First-principles data

Task: estimate the GAM result for a (0001) slab of Cu₃Pd₃Cr (P6₃/m, hexagonal) (11.0 Å film) (remark: not the ground state).
Answer: total magnetic moment per atom 0.60 μB per atom

Q: What does r2SCAN-L give for VAl₂O₅ (Cmcm, orthorhombic)?
A: The total magnetic moment per atom is 0.12 μB per atom.

Task: estimate the PBEsol result for a (100) slab of Rh₂TbB₂C (I4/mmm, tetragonal) (7.5 Å film).
Answer: total magnetic moment per atom 1.02 μB per atom

Q: What does HISS give for NiNbSi₂ (P4/nmm, tetragonal)?
A: The total magnetic moment per atom is 0.20 μB per atom.

Q: What does PBEsol give for PuNa₂Cl₆ (C2/m, monoclinic)?
A: The total magnetic moment per atom is 0.44 μB per atom.

Q: What does PBEsol give for CuMgSrF₈ (Cm, monoclinic)?
A: The total magnetic moment per atom is 0.09 μB per atom.

Task: estimate the HISS result for a (110) slab of Ni₄Pt₂Co (C2/m, monoclinic) (10.0 Å film).
Answer: total magnetic moment per atom 0.93 μB per atom

Task: estimate the PBEsol result for a (112̄0) slab of Pd₃Fe (R3̄m, rhombohedral) (4.1 Å film).
Answer: total magnetic moment per atom 1.04 μB per atom

Task: estimate the r2SCAN result for a (110) slab of rock-salt NpTe (10.8 Å film) (remark: doubtful).
Answer: total magnetic moment per atom 2.28 μB per atom

Q: What does HSE06 give for a (0001) film of Li2NiO2 (about 10 Å thick, with Ag for the outermost Li)?
A: The total magnetic moment per atom is 0.40 μB per atom.

Q: What does LDA give for the (110) surface of V2Ni3 (Cmcm) (8.3 Å film)?
A: The total magnetic moment per atom is 0.06 μB per atom.

Task: estimate the HSE06 result for the (10-10) surface of GdPdTl (P-62m) (20.0 Å film).
Answer: total magnetic moment per atom 2.47 μB per atom

Task: estimate the LDA result for MnCo2Fe3 (P-3m1).
Answer: total magnetic moment per atom 1.89 μB per atom

Task: estimate the rVV10 result for a (110) slab of AlMnSi (I4mm, tetragonal) (10.6 Å film).
Answer: total magnetic moment per atom 0.26 μB per atom

Task: estimate the HISS result for a (110) slab of Ga₅Co₄Rh (P4/mmm, tetragonal) (6.1 Å film) (remark: doubtful).
Answer: total magnetic moment per atom 0.68 μB per atom

Q: What does PBEsol give for a (100) slab of RhFe₅ (C2/m, monoclinic) (4.3 Å film)?
A: The total magnetic moment per atom is 2.57 μB per atom.

Q: What does LDA give for a (110) slab of SnZnCoRh (F4̄3m, cubic) (8.6 Å film)?
A: The total magnetic moment per atom is 0.01 μB per atom.

Q: What does r2SCAN give for a (100) slab of Al₄Ni₃Ti (I4/mmm, tetragonal) (3.9 Å film)?
A: The total magnetic moment per atom is 0.23 μB per atom.

Q: What does BEEF-vdW give for a (110) slab of Co₄Mn (I4/m, tetragonal) (7.7 Å film)?
A: The total magnetic moment per atom is 2.07 μB per atom.

Task: estimate the PBEsol result for PbRhCe (P6̄2m, hexagonal).
Answer: total magnetic moment per atom 0.04 μB per atom

Q: What does r2SCAN give for a (110) slab of Cu₂NiPd₃ (P4/mmm, tetragonal) (8.3 Å film)?
A: The total magnetic moment per atom is 0.24 μB per atom.

Q: What does r2SCAN give for Ag₂USr₂S₅ (C2/m, monoclinic)?
A: The total magnetic moment per atom is 0.20 μB per atom.

Task: estimate the HSE06 result for a (110) slab of Zn₂Pd₃Ti (P4/mmm, tetragonal) (8.1 Å film).
Answer: total magnetic moment per atom 0.22 μB per atom

Q: What does PBEsol+SOC give for AlCuCo (P2₁/m, monoclinic)?
A: The total magnetic moment per atom is 0.45 μB per atom.